r²SCAN run on α-Ga₄GeO₈ (remark: without LO-TO splitting) finished: top optical phonon = 821 cm-1